rhombohedral ScY$_2$LaSe$_6$ in No. 146 / r2SCAN+rVV10 shifted to the HSE06 gap / refractive index at long wavelengths: 2.55 / electronic permittivity: 6.49 / refractive index at 589 nm: 2.78 / birefringence at long wavelengths: 0.021 / birefringence at 589 nm: 0.015 / Abbe number: 7.7
orthorhombic FeLa$_3$O$_6$ in No. 36 / r2SCAN+U shifted to the HSE06 gap / refractive index at long wavelengths: 1.99 / electronic permittivity: 3.98 / refractive index at 589 nm: 2.04 / birefringence at long wavelengths: 0.025 / birefringence at 589 nm: 0.029 / Abbe number: 32
trigonal NpInCaCl$_6$ in No. 163 / r2SCAN+rVV10 shifted to the HSE06 gap / refractive index at long wavelengths: 1.75 / electronic permittivity: 3.05 / refractive index at 589 nm: 1.78 / birefringence at long wavelengths: 0.037 / birefringence at 589 nm: 0.040 / Abbe number: 32
monoclinic InBeNaBr$_4$ in No. 11 / r2SCAN+rVV10 shifted to the HSE06 gap / refractive index at long wavelengths: 1.96 / electronic permittivity: 3.85 / refractive index at 589 nm: 2.03 / birefringence at long wavelengths: 0.062 / birefringence at 589 nm: 0.071 / Abbe number: 20
rhombohedral PuRaCl$_6$ in No. 148 / r2SCAN+rVV10 shifted to the HSE06 gap / refractive index at long wavelengths: 1.77 / electronic permittivity: 3.12 / refractive index at 589 nm: 1.81 / birefringence at long wavelengths: 0.026 / birefringence at 589 nm: 0.034 / Abbe number: 22
BaYGa$_3$O$_7$ in Cmm2, no. 35 / r2SCAN shifted to the HSE06 gap / refractive index at long wavelengths: 1.80 / electronic permittivity: 3.25 / refractive index at 589 nm: 1.83 / birefringence at long wavelengths: 0.031 / birefringence at 589 nm: 0.032 / Abbe number: 44
monoclinic C$_4$H$_6$O$_2$N$_2$ in No. 7 / r2SCAN+rVV10 shifted to the HSE06 gap / refractive index at long wavelengths: 1.60 / electronic permittivity: 2.56 / refractive index at 589 nm: 1.62 / birefringence at long wavelengths: 0.177 / birefringence at 589 nm: 0.189 / Abbe number: 54
tetragonal CaKCsCl$_4$ in No. 107 / r2SCAN+rVV10 shifted to the HSE06 gap / refractive index at long wavelengths: 1.60 / electronic permittivity: 2.55 / refractive index at 589 nm: 1.62 / birefringence at long wavelengths: 0.008 / birefringence at 589 nm: 0.008 / Abbe number: 46
ZnBeTe2 in R3m / r2SCAN+rVV10 shifted to the HSE06 gap / refractive index at long wavelengths: 2.66 / electronic permittivity: 7.09 / refractive index at 589 nm: 2.85 / birefringence at long wavelengths: 0.029 / birefringence at 589 nm: 0.036 / Abbe number: 12
triclinic C$_{12}$H$_{16}$Br$_2$CuN$_2$O$_3$ in No. 2 / r2SCAN+rVV10 shifted to the HSE06 gap / refractive index at long wavelengths: 1.69 / electronic permittivity: 2.85 / refractive index at 589 nm: 1.72 / birefringence at long wavelengths: 0.152 / birefringence at 589 nm: 0.162 / Abbe number: 33
tetragonal MgCa$_4$F$_{10}$ in No. 87 / r2SCAN shifted to the HSE06 gap / refractive index at long wavelengths: 1.46 / electronic permittivity: 2.13 / refractive index at 589 nm: 1.47 / birefringence at long wavelengths: 0.000 / birefringence at 589 nm: 0.000 / Abbe number: 110
triclinic Cs$_2$Al$_2$O$_9$P$_2$ in No. 2 / r2SCAN shifted to the HSE06 gap / refractive index at long wavelengths: 1.55 / electronic permittivity: 2.41 / refractive index at 589 nm: 1.56 / birefringence at long wavelengths: 0.015 / birefringence at 589 nm: 0.016 / Abbe number: 77
orthorhombic Sr$_3$GeSe$_4$ in No. 31 / r2SCAN+rVV10 shifted to the HSE06 gap / refractive index at long wavelengths: 2.45 / electronic permittivity: 6.00 / refractive index at 589 nm: 2.68 / birefringence at long wavelengths: 0.052 / birefringence at 589 nm: 0.032 / onset of direct absorption at 1 per μm: 2.51 eV
monoclinic ScY$_2$K$_3$O$_6$ in No. 12 / r2SCAN shifted to the HSE06 gap / refractive index at long wavelengths: 1.81 / electronic permittivity: 3.29 / refractive index at 589 nm: 1.84 / birefringence at long wavelengths: 0.070 / birefringence at 589 nm: 0.075 / Abbe number: 42
monoclinic NaCdBF$_6$ in No. 5 / r2SCAN shifted to the HSE06 gap / refractive index at long wavelengths: 1.40 / electronic permittivity: 1.96 / refractive index at 589 nm: 1.41 / birefringence at long wavelengths: 0.015 / birefringence at 589 nm: 0.016 / Abbe number: 92
tetragonal K$_2$N$_3$I in No. 127 / r2SCAN shifted to the HSE06 gap / refractive index at long wavelengths: 1.77 / electronic permittivity: 3.13 / refractive index at 589 nm: 1.81 / birefringence at long wavelengths: 0.209 / birefringence at 589 nm: 0.233 / Abbe number: 27
monoclinic SrAu$_2$S$_4$O$_{16}$ in No. 12 / r2SCAN shifted to the HSE06 gap / refractive index at long wavelengths: 1.79 / electronic permittivity: 3.22 / refractive index at 589 nm: 1.86 / birefringence at long wavelengths: 0.265 / birefringence at 589 nm: 0.329 / Abbe number: 15
cubic PuYTl$_2$O$_6$ in No. 225 / r2SCAN shifted to the HSE06 gap / refractive index at long wavelengths: 2.47 / electronic permittivity: 6.10 / refractive index at 589 nm: 2.74 / onset of direct absorption at 1 per μm: 1.95 eV / calculated onset above band gap: 0.24 eV / onset of direct absorption at 10 per μm: 2.84 eV
monoclinic Zn$_2$O$_2$F$_4$ in No. 12 / r2SCAN+rVV10 shifted to the HSE06 gap / refractive index at long wavelengths: 1.48 / electronic permittivity: 2.18 / refractive index at 589 nm: 1.49 / birefringence at long wavelengths: 0.070 / birefringence at 589 nm: 0.072 / Abbe number: 66
LiTbW2O8 in P2/c / r2SCAN shifted to the HSE06 gap / refractive index at long wavelengths: 2.08 / electronic permittivity: 4.32 / refractive index at 589 nm: 2.13 / birefringence at long wavelengths: 0.101 / birefringence at 589 nm: 0.109 / Abbe number: 31
monoclinic HfSc$_2$MgN$_4$ in No. 10 / r2SCAN shifted to the HSE06 gap / refractive index at long wavelengths: 2.87 / electronic permittivity: 8.24 / refractive index at 589 nm: 3.53 / birefringence at long wavelengths: 0.046 / birefringence at 589 nm: 0.411 / onset of direct absorption at 1 per μm: 1.91 eV
KLiIn2Br8 in I-4m2 / r2SCAN+rVV10 shifted to the HSE06 gap / refractive index at long wavelengths: 1.77 / electronic permittivity: 3.13 / refractive index at 589 nm: 1.82 / birefringence at long wavelengths: 0.100 / birefringence at 589 nm: 0.119 / Abbe number: 22
tetragonal NiNa$_5$O$_2$S in No. 123 / r2SCAN shifted to the HSE06 gap / refractive index at long wavelengths: 1.76 / electronic permittivity: 3.08 / refractive index at 589 nm: 1.82 / birefringence at long wavelengths: 0.049 / birefringence at 589 nm: 0.071 / Abbe number: 16
KBrF6 in R-3m / r2SCAN shifted to the HSE06 gap / refractive index at long wavelengths: 1.72 / electronic permittivity: 2.97 / refractive index at 589 nm: 1.77 / birefringence at long wavelengths: 0.028 / birefringence at 589 nm: 0.026 / Abbe number: 21
rhombohedral MoBe$_2$RbF$_8$ in No. 148 / r2SCAN+U shifted to the HSE06 gap / refractive index at long wavelengths: 1.46 / electronic permittivity: 2.12 / refractive index at 589 nm: 1.47 / birefringence at long wavelengths: 0.005 / birefringence at 589 nm: 0.005 / Abbe number: 77
orthorhombic MnGd$_2$N$_3$ in No. 71 / r2SCAN shifted to the HSE06 gap / refractive index at long wavelengths: 3.38 / electronic permittivity: 11.4 / refractive index at 589 nm: 3.55 / birefringence at long wavelengths: 0.687 / birefringence at 589 nm: 0.972 / onset of direct absorption at 1 per μm: 1.30 eV
trigonal CdMgPbCl$_6$ in No. 163 / r2SCAN shifted to the HSE06 gap+SOC / refractive index at long wavelengths: 1.91 / electronic permittivity: 3.65 / refractive index at 589 nm: 1.97 / birefringence at long wavelengths: 0.011 / birefringence at 589 nm: 0.010 / Abbe number: 22
monoclinic PuBi$_2$Rb$_3$S$_6$ in No. 12 / r2SCAN+rVV10 shifted to the HSE06 gap / refractive index at long wavelengths: 2.33 / electronic permittivity: 5.42 / refractive index at 589 nm: 2.43 / birefringence at long wavelengths: 0.174 / birefringence at 589 nm: 0.210 / onset of direct absorption at 1 per μm: 3.53 eV
orthorhombic ScBeKTe$_3$ in No. 63 / r2SCAN+rVV10 shifted to the HSE06 gap / refractive index at long wavelengths: 2.66 / electronic permittivity: 7.08 / refractive index at 589 nm: 3.07 / birefringence at long wavelengths: 0.299 / birefringence at 589 nm: 0.509 / onset of direct absorption at 1 per μm: 1.74 eV
Ce(IO$_3$)$_3$ in P2$_1$/c, no. 14 / r2SCAN shifted to the HSE06 gap / refractive index at long wavelengths: 1.92 / electronic permittivity: 3.70 / refractive index at 589 nm: 1.96 / birefringence at long wavelengths: 0.090 / birefringence at 589 nm: 0.098 / Abbe number: 36
monoclinic In$_2$ScK$_3$O$_6$ in No. 12 / r2SCAN shifted to the HSE06 gap / refractive index at long wavelengths: 1.86 / electronic permittivity: 3.47 / refractive index at 589 nm: 1.90 / birefringence at long wavelengths: 0.083 / birefringence at 589 nm: 0.092 / Abbe number: 34
trigonal IrFeCl$_6$ in No. 163 / r2SCAN+U+rVV10 shifted to the HSE06 gap / refractive index at long wavelengths: 2.22 / electronic permittivity: 4.94 / refractive index at 589 nm: 3.06 / birefringence at long wavelengths: 0.176 / birefringence at 589 nm: 0.683 / onset of direct absorption at 1 per μm: 2.04 eV